DFT results

| Compound | Case | Functional | Remark | Result |
|---|---|---|---|---|
| gaseous SnFBr | name: bromofluorotin | CCSD(T)//ωB97X-D3(BJ) | not checked against measurements | ionization energy without geometry relaxation 10.31 eV; adiabatic IE 10.16 eV; electron affinity at the fixed neutral geometry 1.23 eV; adiabatic electron affinity Eea 1.42 eV; vertical detachment energy of the anion 1.56 eV |
| gaseous i-C3F7 | name: heptafluoroisopropyl radical | ωB97M-V//ωB97X-D3(BJ) | - | C 2p component of the MO hosting the attached electron after geometry relaxation of the anion 66 %; F 2p component of the MO hosting the attached electron after geometry relaxation of the anion 20 %; C 2s component of the MO hosting the attached electron after geometry relaxation of the anion 9 %; weight of the relaxed anion's excess-electron orbital outside the span of the occupied free-atom shells 4 %; rms radius of the anion orbital holding the extra electron after geometry relaxation 1.4 Å |
| FeCl2(10-14) | reaction Fe* + Cl* + Hacac(g) → Fe(acac)* + HCl(g) at a top Fe atom (originally bonded to 5 Cl), 1.50 nm² cell | HSE06-D3(BJ)//r²SCAN+rVV10 | not checked against measurements | ligand uptake energy (negative = exothermic) 0.15 eV |
| gaseous VCl3(OEt) | - | PBE0-D3(BJ) | - | molecular dipole 3.46 D; ε_HOMO -7.55 eV; theoretical E_gap (HOMO-LUMO) 3.63 eV; zero-point vibrational energy (ZPVE) 195.8 kJ mol⁻¹; standard molar entropy at 298 K 437 J/(mol K); harmonic frequency of the mode with the highest IR intensity 1084 cm-1 |